HSE06@PBE gives ilmenite-type magnesium metastannate in R-3 (P = 5 GPa) a calculated band gap of 4.69 eV. When MgSnO3 (phase not stated) is measured, the optical gap is 3.38 eV (film, direct allowed, spray-deposited from 1:1 Mg:Sn solution, annealed at 500 C, Tauc plot).

DFT-PBEsol predicts that Ge3HfO8 in Pm has a density of 5.278 g/cm³, a mean distance to the nearest neighbour of 1.810 Å, a lattice constant a of 5.190 Å, a lattice constant b of 3.780 Å, a lattice constant c of 8.410 Å and a β of the conventional cell of 90.47 °.

DFT-PBEsol gives rock salt vanadium(III) nitride in Fm-3m (remark: without LO-TO splitting) a top optical phonon of 394 cm⁻¹.

HSEsol gives Pt3S4Se2 in P-3m1 (-1.5% biaxial strain in the (0001) plane) a calculated band gap of 0.58 eV.